Task: estimate the PET-OMAD-S (machine-learned potential) result for Ca2CuO2Cl2 (I4/mmm) (-2.4% biaxial strain in the (001) plane).
Answer: strain energy E_s 12.14 meV/atom and mean in-plane stress σ_∥ (positive = tensile) -5.690 GPa

Task: estimate the PET-OMat-S (machine-learned potential) result for Ge5Si2C (P3m1) (+0.5% biaxial strain in the (0001) plane).
Answer: strain energy E_s 0.523 meV/atom and mean in-plane stress σ_∥ (positive = tensile) 0.833 GPa